Simulation summary

Crystal  Symmetry  Case  Theory  Remark  Result  lab value
La3BiS6  P21/m  -  r2SCAN  -  mass per unit volume 5.46 g/cc; energy above the convex hull of competing phases 14 meV/atom; cohesive energy of the solid 5.16 eV/atom  -
monoclinic Zr2CoP(012)  P2_1/m, no. 11  -  r2SCAN  -  surface formation energy 1.6 J m⁻²  -
Zr4CuO2  Cmcm  -  r2SCAN  -  mass per unit volume 7.21 g/cc; energy above the convex hull of competing phases 51 meV/atom; cohesive energy of the solid 6.30 eV/atom; DOS at EF 0.45 per eV per atom  -
hexagonal LaPdAs(10-12)  P6_3/mmc, no. 194  -  r2SCAN  -  E_vac − EF 3.3 eV  -
monoclinic LaBiO4(11-1)  C2/c, no. 15  -  r2SCAN  may be polar  surface formation energy 1.0 J m⁻²  -
tetragonal Ag2CuAsS4  I-4, no. 82  -  r2SCAN  -  mass per unit volume 4.77 g/cc; energy above the convex hull of competing phases 13 meV/atom; cohesive energy of the solid 3.23 eV/atom  -
trigonal Li2TeCl6  P-31m, no. 162  -  the RPA on parting layers (on PBEsol's orbitals, with r2SCAN+D4's spacing and relaxation)  -  E_exf (RPA) 9.6 meV/Å^2  -
tetragonal AgCuAl2S4  I-4, no. 82  -  HSE06  -  theoretical lowest direct bandgap 3.04 eV; theoretical SOC-corrected band gap 3.03 eV; mass per unit volume 3.67 g/cc; energy above the convex hull of competing phases 13 meV/atom  -
orthorhombic TlCuThSe3  Cmcm, no. 63  -  HSE06  -  theoretical electronic band gap 2.4 eV  -
Tb2FeSi2  C2/m  -  r2SCAN  4f moments left out  maximum local moment m_max 2.43 μB; saturation magnetisation μ_0M_s 0.00 T; Fermi-level spin polarization magnitude 0.00 %; magnetic energy difference ΔE = E_other − EFM (lowest-energy other order) -75 meV per magnetic atom  -
Nb4GaC3  P63/mmc  (10-12) surface  r2SCAN  -  E_vac − EF 3.5 eV  -
BiCuTe2  Pnma  -  r2SCAN+D4  -  ΔEf -0.1 eV/atom  BiCuTe2 (phase not stated): formation enthalpy -61.3 kJ/mol (298 K, EMF)
orthorhombic K2DyCl5(011)  Pnma, no. 62  -  r2SCAN+rVV10  about 0.7 eV more on a face of like energy; 4f levels left out  semilocal EA 1.40 eV; ionization potential (semilocal DFT) 6.89 eV  -
SrIr4Ga2Ge4  I-42m  -  r2SCAN  -  modulus of elasticity in shear 88 GPa; E-modulus 221 GPa  -
monoclinic Li5SbO5  C2/m, no. 12  -  r2SCAN+rVV10  -  self-trapped hole (STH) binding energy 0.67 eV; position of the hole polaron level relative to the valence band edge 2.14 eV  -
orthorhombic BeB2C2(010)  Pmmn, no. 59  -  r2SCAN+rVV10  -  surface formation energy 1.2 J m⁻²  -